| Compound | Case | Theory | Remark | Fermi level above the 4H-SiC VBM at which charge states +1 and 0 have equal formation energy [eV] |
|---|---|---|---|---|
| a Si vacancy near the interface of nitrided SiO2 on the polar faces of 4H-SiC | 3.2 Å into the 4H-SiC from interface 1, the Si face, (0001), of 4H-SiC against nitrided SiO2 | HSE06 | one site in one model; the defect moves or rebonds away from this site; its rebonding leaves an atom further out short of a bond; a broken-symmetry spin state; this method missed its lab check | 1.80 |